At the r²SCAN+rVV10 level, KNaBi4V2O12 (space group P1) shows a B_0 of 43 GPa. According to LAK, ordered SrMg1.5Zn0.5P2 (space group P3m1, trigonal) has a D_calc of 3.19 g cm⁻³ and a decomposition energy (negative if stable) of 1 meV per atom. According to r2SCAN meta-GGA, LaSn3Si3 (space group P3, trigonal) has a volume of 24.6 Å^3/atom. At the r2SCAN meta-GGA level, NiCrVO5 (space group C2/c, monoclinic) shows an energy of the lowest non-altermagnetic order relative to the lowest altermagnetic order of -2.6 meV per magnetic atom. According to r2SCAN meta-GGA, the (001) surface of Mn2CuAl3 (space group C2/m) has a surface formation energy of 1.78 J m-2. According to r2SCAN meta-GGA, Ag2ScRuO5 (space group P-1, triclinic) has a volume of 13.6 Å^3/atom. At the r2SCAN meta-GGA level, La3NiO4 (space group Cmmm, orthorhombic) shows a largest site-resolved magnetic moment of 0.72 μB, a saturation magnetization of 0.00 T, an absolute spin polarisation at the Fermi level of 0.00 % and an energy advantage of parallel spin alignment over the best alternative arrangement of -7 meV per magnetic atom. At the r2SCAN meta-GGA level, YFeScCrN4 (space group C2/m, monoclinic) shows a ΔH_f of -1.24 eV/atom. At the r²SCAN+rVV10 level, Mo2SiO7 (space group P21, monoclinic) shows a magnetic moment of 0.00 μ_B/atom. At the HSE06 hybrid DFT level, FeF4 (iron tetrafluoride) (space group I41md, tetragonal) shows a magnetic moment of 0.00 μ_B/atom. At the r2SCAN meta-GGA level, Ba2Al2Se5 (space group I-42m, tetragonal) shows a D_calc of 4.35 g cm⁻³, a decomposition energy (negative if stable) of 210 meV per atom and a cohesive energy of 4.17 eV/atom. At the r2SCAN meta-GGA level, ScHf5Nb2Mn11 (space group Pm, monoclinic) (remark: the magnetic order is undecided) shows a magnetic moment of 0.11 μ_B/atom. At the r2SCAN meta-GGA level, Ca2CuIn (space group C2/m) shows a volume of 28.1 Å^3/atom. At the r2SCAN meta-GGA level, CoNi (space group Fd-3m, cubic) shows a D_calc of 9.21 g cm⁻³, a decomposition energy (negative if stable) of 43 meV per atom, a cohesive energy of 4.67 eV/atom and an electronic DOS g(E_F) of 0.98 per eV per atom. At the r2SCAN meta-GGA level, Nb8Si (space group Immm, orthorhombic) shows a calculated band gap of 0.00 eV. According to r2SCAN meta-GGA, LiSm2YTe5 (space group C2/m) has a D_calc of 5.66 g cm⁻³ and a decomposition energy (negative if stable) of 5 meV per atom.